Calculated properties

r2SCAN+U predicts that LaMn₃Rh₄O₁₂ in Im3̄, #204 has a ⟨q_Bader⟩(La) of 2.18 e, a ⟨q_Bader⟩(Mn) of 1.80 e, a ⟨q_Bader⟩(Rh) of 1.41 e and a ⟨q_Bader⟩(O) of -1.10 e.